Calculated properties

crystal & space group & case & theory & result \\
\hline
Bi16 Hf1 In15 & I-4m2 & - & hybrid DFT (HSE06) & electronic density of states near the Fermi level (within about 0.4 eV) 0.300 states/eV per atom \\
Al2 Sr1(11-20) slab & P6/mmm & 9.3 Å thick film & PET-OMat-S (machine-learned potential) & surface energy per unit area 0.95 J m⁻² \\